Calculations on CuAuIn4 in P4/mmm with HSEsol yield an incompressibility of 75 GPa.
With DFT (PBEsol), we obtain for TaNbMoRh in F-43m an incompressibility of 244 GPa.
Calculations on Cs2Li2Cd2TeSe3 in C2 with PET-OMat-S (machine-learned potential) yield an incompressibility of 19 GPa.
Calculations on InNiSn in P42/mmc with DFT (PBEsol) yield an incompressibility of 86 GPa.
Calculations on Zr6AgIn in Pm-3 with SevenNet-l3i5 (machine-learned potential) yield an incompressibility of 93 GPa.
With DFT (PBEsol), we obtain for La2Sc4InGa5 in I4/mmm an incompressibility of 73 GPa.
Calculations on MgZn3Se3Te in Cm with DFT (PBEsol) yield an incompressibility of 55 GPa.
Calculations on Zn2Sn in Fm-3m with PET-MAD-S 1.6 (machine-learned potential) yield an incompressibility of 59 GPa.
Calculations on Ga4PN3 in Cm with r2SCAN meta-GGA yield an incompressibility of 148 GPa.
With PET-OMAD-S (machine-learned potential), we obtain for ScAuO2 in R-3m an incompressibility of 148 GPa.
With PET-OMat-S (machine-learned potential), we obtain for CaNa2SiSTe3 in Cm an incompressibility of 21 GPa.
Calculations on ZrRuS in F-43m with DFT (PBEsol) yield an incompressibility of 167 GPa.
Calculations on BaVPO6 in P312 with DFT (PBEsol) yield an incompressibility of 123 GPa.
Calculations on HgGa2PbCl4 in C2/m with DFT (PBEsol) yield an incompressibility of 22 GPa.
Calculations on SrBeSbH in P3m1 with DFT-LDA yield an incompressibility of 58 GPa.
Calculations on Mg2Zr3O8 in C2/m with SevenNet-0 (machine-learned potential) yield an incompressibility of 110 GPa.
With PET-OMAD-S (machine-learned potential), we obtain for Nb3Ru2Mo2 in R-3m an incompressibility of 227 GPa.
Calculations on PdAu7 in Fm-3m with HSE06 hybrid DFT yield an incompressibility of 148 GPa.
With PET-OMAD-S (machine-learned potential), we obtain for Ag2GaBS4 in I-4 an incompressibility of 82 GPa.
With DFT (PBEsol), we obtain for Ca2WO5 in C2 an incompressibility of 87 GPa.
With PET-OMat-S (machine-learned potential), we obtain for ordered In0.25Ga0.75Sb in Cm an incompressibility of 41 GPa.
Calculations on ScHf3Ti2 in Amm2 with HSE03 yield an incompressibility of 101 GPa.
Calculations on AgSc2In in P4/mmm with PET-OMat-S (machine-learned potential) yield an incompressibility of 72 GPa.
With MACE-MPA-0+D3(BJ) (machine-learned potential), we obtain for Ag2ZnSnS3Te in Cm an incompressibility of 51 GPa.
With DFT (PBEsol), we obtain for CaVNiAs2 in I-4m2 an incompressibility of 74 GPa.
Calculations on CuTlSSe in I212121 with DFT (PBEsol) yield an incompressibility of 61 GPa.
With DFT (PBEsol), we obtain for SrCaSi in P42/mmc an incompressibility of 34 GPa.
With PET-OMat-S (machine-learned potential), we obtain for Ti4In2CO in P-3m1 an incompressibility of 118 GPa.
Calculations on TiGaAl2 in I4/mmm with PET-OMat-S (machine-learned potential) yield an incompressibility of 98 GPa.
With PET-OMAD-S (machine-learned potential), we obtain for In2Al4P5As in P3m1 an incompressibility of 74 GPa.
Calculations on TiV2CN2 in P3m1 with DFT (PBEsol) yield an incompressibility of 305 GPa.
Calculations on In3Ga2P2Sb3 in C2 with DFT (PBEsol) yield an incompressibility of 55 GPa.